Crystal & Symmetry & Functional & Remark & Result & lab value \\
\hline
ordered Cd0.8Hg0.2S0.2Se0.8 & Imm2, #44 & Stillinger-Weber (force field) & - & shear modulus (Hill average) 29.95 GPa; Young's modulus (Hill average) 76.12 GPa; Poisson's ratio (Hill average) 0.271; longitudinal speed of sound in a polycrystal 3.951 km/s; transverse speed of sound in a polycrystal 2.215 km/s; elastic Debye temperature 244.2 K & - \\
AlCu2Co2 & R-3m, #166 & MACE-MPA-0 (machine-learned potential) & - & shear modulus (Hill average) 51.75 GPa; Young's modulus (Hill average) 137.7 GPa; elastic constant C11 231.0 GPa; elastic constant C12 103.3 GPa; elastic constant C13 71.25 GPa; elastic constant C33 263.8 GPa & - \\
ferroelectric LiTaO3 & R3c & SevenNet-l3i5+D3(BJ) (machine-learned potential) & - & shear modulus (Hill average) 72.63 GPa; Young's modulus (Hill average) 183.2 GPa; elastic constant C11 217.3 GPa; elastic constant C12 66.53 GPa; elastic constant C13 86.02 GPa; elastic constant C33 246.3 GPa & shear modulus 92.02 GPa (trigonal, 298 K, Hill average of measured adiabatic single-crystal elastic constants), Young's modulus 200 GPa (approximate value), C11 233 GPa (298 K), C12 47 GPa (single crystal, 298 K, constant field), C13 80 GPa (single crystal, 298 K, constant field), C33 279.8 GPa (single crystal, constant electric field) \\
Zr6C5O & C2/m, #12 & MACE-MPA-0 (machine-learned potential) & - & shear modulus (Hill average) 163.1 GPa; Young's modulus (Hill average) 402.2 GPa; Poisson's ratio (Hill average) 0.233; longitudinal speed of sound in a polycrystal 8.429 km/s; transverse speed of sound in a polycrystal 4.972 km/s; elastic Debye temperature 696.2 K & - \\
Zn4NiPtSc2 & Amm2, #38 & PET-OMat-S (machine-learned potential) & - & shear modulus (Hill average) 24.73 GPa; Young's modulus (Hill average) 68.52 GPa; highest zone-centre vibration of the computed cell 226.3 cm⁻¹; Poisson's ratio (Hill average) 0.385; longitudinal speed of sound in a polycrystal 4.175 km/s; transverse speed of sound in a polycrystal 1.803 km/s & - \\
NiMn3 & I4/mmm, #139 & MEAM (force field) & - & shear modulus (Hill average) 47.41 GPa; Young's modulus (Hill average) 128.2 GPa; elastic constant C11 188.2 GPa; elastic constant C12 125.2 GPa; elastic constant C13 122.8 GPa; elastic constant C33 185.6 GPa & - \\
Rb2Na2Cd2TeSe3 & Pm & r²SCAN & - & shear modulus (Hill average) 5.60 GPa; Young's modulus (Hill average) 15.17 GPa; energy of mixing from RbNaCdTe2 and RbNaCdSe2 in the P2/m structure 5.005 meV/atom; Poisson's ratio (Hill average) 0.354; longitudinal speed of sound in a polycrystal 2.430 km/s; transverse speed of sound in a polycrystal 1.156 km/s & - \\
InHf2B2 & Cmmm, #65 & PET-MAD-S 1.6 (machine-learned potential) & doubtful: it relaxed to a cell whose proportions differ from the given one's by over 8% & shear modulus (Hill average) 57.62 GPa; Young's modulus (Hill average) 148.3 GPa; Poisson's ratio (Hill average) 0.287; longitudinal speed of sound in a polycrystal 4.228 km/s; transverse speed of sound in a polycrystal 2.312 km/s; elastic Debye temperature 309.9 K & - \\
Sc6Mg2O & Fm-3m, #225 & MACE-MPA-0 (machine-learned potential) & - & shear modulus (Hill average) 31.41 GPa; Young's modulus (Hill average) 82.13 GPa; elastic constant C11 86.48 GPa; elastic constant C12 63.25 GPa; elastic constant C44 59.53 GPa; Poisson's ratio (Hill average) 0.307 & - \\
Ga2ZnZr & P4/mmm, #123 & PET-OMat-S (machine-learned potential) & - & shear modulus (Hill average) 55.03 GPa; Young's modulus (Hill average) 139.0 GPa; elastic constant C11 166.6 GPa; elastic constant C12 62.63 GPa; elastic constant C13 57.85 GPa; elastic constant C33 190.9 GPa & - \\
In3Ga2AsSb4 & Cm & GGA-PBEsol & - & shear modulus (Hill average) 25.16 GPa; Young's modulus (Hill average) 64.28 GPa; Poisson's ratio (Hill average) 0.277; Vickers hardness (empirical estimate) 3.799 GPa; longitudinal speed of sound in a polycrystal 3.803 km/s; transverse speed of sound in a polycrystal 2.111 km/s & - \\
CoRh2Ru & R-3m, #166 & MACE-MPA-0 (machine-learned potential) & - & shear modulus (Hill average) 144.9 GPa; Young's modulus (Hill average) 368.9 GPa; elastic constant C11 500.8 GPa; elastic constant C12 180.9 GPa; elastic constant C13 143.5 GPa; elastic constant C33 503.2 GPa & - \\
Cu2AgRu & P3m1, #156 & r²SCAN & doubtful & shear modulus (Hill average) 58.26 GPa; Young's modulus (Hill average) 156.2 GPa; elastic constant C11 273.2 GPa; elastic constant C12 142.1 GPa; elastic constant C13 97.47 GPa; elastic constant C33 256.9 GPa & - \\
ordered ScSbS1.5Te1.5 & Pm, #6 & PET-OMAD-S+D3(BJ) (machine-learned potential) & - & shear modulus (Hill average) 22.73 GPa; Young's modulus (Hill average) 56.51 GPa; highest zone-centre vibration of the computed cell 293.7 cm⁻¹; Poisson's ratio (Hill average) 0.243; longitudinal speed of sound in a polycrystal 3.507 km/s; transverse speed of sound in a polycrystal 2.043 km/s & - \\
NiCo2Ta & I-4m2, #119 & EAM (force field) & - & shear modulus (Hill average) 75.81 GPa; Young's modulus (Hill average) 203.8 GPa; elastic constant C11 291.3 GPa; elastic constant C12 216.4 GPa; elastic constant C13 175.2 GPa; elastic constant C33 261.0 GPa & - \\
In2TlRbCl4 & P2/m, #10 & PET-MAD-S 1.6 (machine-learned potential) & - & shear modulus (Hill average) 5.90 GPa; Young's modulus (Hill average) 16.01 GPa; highest zone-centre vibration of the computed cell 145.9 cm⁻¹; Poisson's ratio (Hill average) 0.357; longitudinal speed of sound in a polycrystal 2.546 km/s; transverse speed of sound in a polycrystal 1.200 km/s & - \\